compound & symmetry & theory & absorptive part of the interband relative permittivity at 0.5 eV & absorptive part of the interband relative permittivity at 0.75 eV & absorptive part of the interband relative permittivity at 1 eV & absorptive part of the interband relative permittivity at 1.25 eV & absorptive part of the interband relative permittivity at 1.5 eV & absorptive part of the interband relative permittivity at 2 eV \\
\hline
PbSn3Se4 & Cmmm & r2SCAN+rVV10 & 12 & 12 & 14 & 19 & 22 & 39 \\